Simulation summary

r²SCAN+rVV10 gives Na1 S2 Sb1 (P2_1/c) a total magnetic moment per atom of 0.00 μ_B/atom.

r2SCAN predicts that LuZnIn (P63mc) has a total magnetic moment per atom of 0.00 μ_B/atom.

PBE+U predicts that Ni1 O3 Tc1 (R-3) has a total magnetic moment per atom of 0.00 μ_B/atom.

PBE+U gives Fe1 O3 Rh1 (R3c) a total magnetic moment per atom of 0.00 μ_B/atom.

r2SCAN predicts that H2 Mn1 (I4/mmm) has a total magnetic moment per atom of 1.00 μ_B/atom.

r2SCAN gives Nb7Ni6 μ phase a total magnetic moment per atom of 0.10 μ_B/atom.

r²SCAN+U+rVV10 predicts that Cl5 Co2 Cs1 (P31m) has a total magnetic moment per atom of 0.00 μ_B/atom.

HSE06+D3 gives Cl1 Tl1 (P6_3/mmc) a total magnetic moment per atom of 0.00 μ_B/atom.

vdW-DF-cx gives vacancy-ordered double perovskite Rb2SnBr6 a total magnetic moment per atom of 0.00 μ_B/atom.

r2SCAN gives Ge1 La1 Sb1 (Cmcm) a total magnetic moment per atom of 0.00 μ_B/atom.

HSE06 gives CaMnO2 (I41/amd) a total magnetic moment per atom of 0.00 μ_B/atom.

r²SCAN+rVV10 predicts that Ca1 I3 In1 (Cmcm) has a total magnetic moment per atom of 0.00 μ_B/atom.

r2SCAN predicts that C2 Ta1 Ti2 (Cm) has a total magnetic moment per atom of 0.00 μ_B/atom.

PBE gives Mg1 O6 V2 (I4/mmm) a total magnetic moment per atom of 0.00 μ_B/atom.

HSE06+D3 gives NaLiThN2 (P-3m1) a total magnetic moment per atom of 0.00 μ_B/atom.

r²SCAN+rVV10 predicts that Hg1 Pr1 Te3 Tl1 (Pnma) (remark: 4f moments left out) has a total magnetic moment per atom of 0.00 μ_B/atom.